When cubic GaZnMn₂(110) (Fm-3m, no. 225) (8.3 Å film) is calculated with LDA, the density of states within about 0.2 eV of the Fermi level is 0.827 states/eV per atom and the largest spin moment on one atom is 3.505 μB.

We ran SOGGA on a neutral indium antisite on the magnesium site (In_Mg) in hexagonal In₃NiRh₂Mg₃ (P-62m, no. 189) (27-atom cell) and found that its density of states within about 0.4 eV of the Fermi level is 0.467 states/eV per atom.

When monoclinic Al₄Cu₃Ir₄Mo(100) (C2, no. 5) (8.1 Å film) is calculated with HSE06, the work function is 4.69 eV.

When orthorhombic SrRbCl₃(001) (Pnma, no. 62) (7.6 Å film) is calculated with HISS, the calculated band gap is 6.42 eV.

We ran HSE06 on Ni6In2C (P4/mmm) and found that its density of states within about 0.4 eV of the Fermi level is 0.432 states/eV per atom.

When tin replacing arsenic (Sn_As) in tilasite (MgCaAsO₄F) (1 in 4) is calculated with TASK, the net spin moment of the cell is 0.995 μB and the largest spin moment on one atom is 0.450 μB.

When hexagonal Al₂Pd₄YCa(11-20) (P-6m2, no. 187) (4.3 Å film) is calculated with mBEEF (remark: doubtful: it includes the strain energy of another functional's geometry), the surface energy is 1.20 J/m2.

When a slab cut parallel to the (001) plane of ordered Ta₀.₈Nb₀.₂C (about 9 Å thick, with V for the outermost Ta) is calculated with HSE06, the calculated band gap is 0.00 eV.